Calculated properties

ScWRh₆ in P4/mmm by r2SCAN meta-GGA => NN Rh–Rh separation 2.65 Å, NN W–Rh separation 2.69 Å, NN Sc–Rh separation 2.73 Å
LaScCu₂Sn₂ in P3̄m1 by r2SCAN meta-GGA => Im ε_inter at ħω = 3 eV 11, Im ε_inter at ħω = 5 eV 9.6
Ta₄Nb₃Co₆ in R3̄m by r2SCAN meta-GGA => average Bader volume of Ta 15.3 Å^3, average Bader volume of Nb 14.9 Å^3, average Bader volume of Co 13.3 Å^3
Na₃Y(PO₄)₂ in C2/m by r2SCAN meta-GGA => NN P–O separation 1.51 Å, NN Y–O separation 2.26 Å, NN Na–O separation 2.27 Å